Calculated properties

Within r2SCAN, a Sc₅SbTe₄(0 0 1) slab (I4/m, no. 87) is found to have an E_vac − E_F of 3.19 eV. Within r2SCAN, an ordered Mg₀.₇₅Zn₀.₂₅Se(2 1 0) slab (P4̄3m, no. 215) is found to have a specific surface energy of 0.75 J m⁻². HgZn15Nb8N24 (P1) was studied in r²SCANh, where its calculated E_g (with SOC) equals 2.96 eV, its theoretical density equals 6.16 g/cm3 and its energy above the convex hull of competing phases equals 44 meV per atom. PbW₁₇Se₃₆ (P6̄m2, no. 187) was studied in r²SCAN+rVV10, where its mean atomic volume equals 21.1 Å³ per atom. weberite-type Pr₃NbO₇ was studied in HSE06 with spin-orbit coupling where it matters, over all directions (remark: without spin-orbit coupling), where its m_e* equals 2.67 m_0. a SrLa₂O₄(1 0 0) slab (Pnma, no. 62) was studied in r2SCAN, where its specific surface energy equals 0.83 J m⁻². Ce2Co12P7 (P-6) was studied in r2SCAN, where its heat of formation equals -0.70 eV per atom. Within r²SCAN+rVV10, CoIrSb4C6O6F26 (P1) is found to have a G of 7 GPa and an E-modulus of 17 GPa.